{"formula": "SnSe₃", "sg": "P2₁/m", "case": "(100) surface, 5.6 Å thick film", "xc": "rev-vdW-DF2", "remark": "doubtful: it includes the strain energy of another functional's geometry", "surface energy [J/m²]": 0.2}
{"formula": "Cd₄ZnSeTe₄", "sg": "I4̄m2", "case": "(100) surface, 6.7 Å thick film", "xc": "r2SCAN", "surface energy [J/m²]": 0.3}
{"formula": "Cd₃S₂Te", "sg": "Imm2", "case": "(010) surface, 6.4 Å thick film", "xc": "LDA", "remark": "doubtful: it includes the strain energy of another functional's geometry", "surface energy [J/m²]": 0.5}
{"formula": "Hf4ZnGa", "sg": "P4/mcc", "case": "(101) surface, 6.1 Å film", "xc": "r2SCAN", "surface energy [J/m²]": 1.9}
{"formula": "SrMgGe₃", "sg": "Cmcm", "case": "(001) surface, 8.1 Å thick film", "xc": "HSE06", "remark": "doubtful: it includes the strain energy of another functional's geometry", "surface energy [J/m²]": 0.6}
{"formula": "MgIn₈", "sg": "I4/mmm", "case": "(001) surface, 7.3 Å thick film", "xc": "WC", "remark": "doubtful: it includes the strain energy of another functional's geometry", "surface energy [J/m²]": 0.4}
{"formula": "B1 uranium arsenide", "case": "(001) surface, 14.2 Å thick film", "xc": "PBEsol", "surface energy [J/m²]": 1.1}
{"formula": "K₂CdGeO₄", "sg": "I4̄", "case": "(100) surface, 8.8 Å thick film", "xc": "PBEsol", "surface energy [J/m²]": 0.5}
{"formula": "Pd₅Zn₂Si", "sg": "Pbam", "case": "(100) surface, 10.7 Å thick film", "xc": "r2SCAN+D3(BJ)", "remark": "doubtful: it includes the strain energy of another functional's geometry", "surface energy [J/m²]": 1.9}
{"formula": "MnRu5Al4", "sg": "P4/mmm", "case": "(110) surface, 8.4 Å film", "xc": "r2SCAN", "remark": "doubtful: it includes the strain energy of another functional's geometry", "surface energy [J/m²]": 2.4}
{"formula": "Y₃Ni₂Si₂", "sg": "Immm", "case": "(010) surface, 8.1 Å thick film", "xc": "optPBE-vdW", "remark": "doubtful: it includes the strain energy of another functional's geometry", "surface energy [J/m²]": 1.6}
{"formula": "YWB₄", "sg": "Pbam", "case": "(010) surface, 17.4 Å thick film", "xc": "MACE-MPA-0 (machine-learned potential)", "surface energy [J/m²]": 2.3}